First-principles data

When CoAsO4 (No. 30) is calculated with r2SCAN+rVV10, the volume is 9 Å³ per atom.

We ran optPBE-vdW on Mn2Co3In (Cmmm) (on the lattice of Mn2Co3Al) and found that its density of states within about 0.2 eV of the Fermi level is 0.482 states/eV per atom, its spin polarisation near the Fermi level is 83.49 % and its largest spin moment on one atom is 2.622 μB.

We ran PBEsol on La2Pd4GaAl3 (P-4m2) and found that its formation energy is -0.8 eV per atom.

When Zr2Ni4GaSb (P-3m1) (-1% uniaxial strain along [1-100]) is calculated with HSE06, the volume is 15 Å³ per atom.